DFT results

Calculations on SrTiO$_{3}$ (perovskite, 8 f.u. cell, 4 Ca in place of Sr, 4 Zr in place of Ti) (single stress-free SQS cell, P1, axes a$_{pc}$ ≤ b$_{pc}$ ≤ c$_{pc}$) with DFT-LDA (remark: the same calculation in r2SCAN+rVV10 missed its lab check; the perovskite cell's tilts and polarity may come from its cation order; the cell is polar, so this may be a frozen ferroelectric's response; omits the quantum motion that keeps real SrTiO3 non-polar) yield a soft-mode frequency along a of 76 cm-1, a soft-mode frequency along b of 109 cm-1, a soft-mode frequency along c of 109 cm-1, a soft-mode share of the ionic permittivity along a of 0.27, a soft-mode share of the ionic permittivity along b of 0.10 and a soft-mode share of the ionic permittivity along c of 0.13. Calculations on perovskite-phase BaZrO$_{3}$ with 1 zirconium substituted for barium and 1 barium vacancy for every 8 formula units (lowest-energy supercell configuration found, free of stress, orthorhombic Pmm2, pseudocubic cell edges a ≤ b ≤ c) with DFT-LDA (remark: the same calculation in r2SCAN+rVV10 missed its lab check; the cell is polar, so this may be a frozen ferroelectric's response) yield a soft-mode frequency along a of 233 cm-1, a soft-mode frequency along b of 91 cm-1, a soft-mode frequency along c of 61 cm-1, a soft-mode share of the ionic permittivity along a of 0.27, a soft-mode share of the ionic permittivity along b of 0.14 and a soft-mode share of the ionic permittivity along c of 0.18. Calculations on rock-salt CaO with 1 Sr for Ca in 16 formula units (stress-free, space group Im-3m, pseudocubic axes a ≤ b ≤ c) with r2SCAN+rVV10 (remark: this method missed its lab check) yield a soft-mode frequency along a of 272 cm-1, a soft-mode frequency along b of 272 cm-1, a soft-mode frequency along c of 272 cm-1, a soft-mode share of the ionic permittivity along a of 0.80, a soft-mode share of the ionic permittivity along b of 0.80 and a soft-mode share of the ionic permittivity along c of 0.80. Calculations on a rutile-type TiO$_{2}$–HfO$_{2}$ superlattice with (101) interfaces (Pc phase at zero stress, repeating sequence of 3 and 1 cation layers, referred to the undistorted rutile axes) with DFT (PBEsol) (remark: the same calculation in r2SCAN+rVV10 missed its lab check; the rutile cell can't hold a distortion that may lower it; functionals disagree on whether it's polar; the cell is polar, so this may be a frozen ferroelectric's response; undoped rutile TiO2 comes out much too soft) yield a soft-mode frequency along a of 58 cm-1, a soft-mode frequency along b of 86 cm-1, a soft-mode frequency along c of 58 cm-1, a soft-mode share of the ionic permittivity along a of 0.16, a soft-mode share of the ionic permittivity along b of 0.33 and a soft-mode share of the ionic permittivity along c of 0.33. With DFT (PBEsol), we obtain for a rutile-type TiO$_{2}$–SnO$_{2}$ superlattice with (100) interfaces (alternating 7 and 1 cation layers, zero stress, space group P2, axes of the ideal rutile cell) (remark: the same calculation in r2SCAN+rVV10 missed its lab check; the rutile cell can't hold a distortion that may lower it; functionals disagree on whether it's polar; the cell is polar, so this may be a frozen ferroelectric's response; undoped rutile TiO2 comes out much too soft) a soft-mode frequency along a of 168 cm-1, a soft-mode frequency along b of 136 cm-1, a soft-mode frequency along c of 77 cm-1, a soft-mode share of the ionic permittivity along a of 0.15, a soft-mode share of the ionic permittivity along b of 0.90 and a soft-mode share of the ionic permittivity along c of 0.60. With DFT (PBEsol), we obtain for Zr-site-substituted BaZrO$_{3}$ in the perovskite structure (2 Hf per 8 f.u.) (one quasi-random cell, stress-free, space group Cmcm, pseudocubic axes a ≤ b ≤ c) (remark: the same calculation in r2SCAN+rVV10 missed its lab check; its symmetry isn't settled) a soft-mode frequency along a of 97 cm-1, a soft-mode frequency along b of 100 cm-1, a soft-mode frequency along c of 100 cm-1, a soft-mode share of the ionic permittivity along a of 0.17, a soft-mode share of the ionic permittivity along b of 0.26 and a soft-mode share of the ionic permittivity along c of 0.26. With DFT (PBEsol), we obtain for B1 SrO with 1 substitutional Mg on the Sr sublattice per 16-formula-unit supercell (space group R3m, zero stress, pseudocubic axes with a ≤ b ≤ c) (remark: the same calculation in r2SCAN+rVV10 missed its lab check) a soft-mode frequency along a of 204 cm-1, a soft-mode frequency along b of 204 cm-1, a soft-mode frequency along c of 204 cm-1, a soft-mode share of the ionic permittivity along a of 0.24, a soft-mode share of the ionic permittivity along b of 0.24 and a soft-mode share of the ionic permittivity along c of 0.24.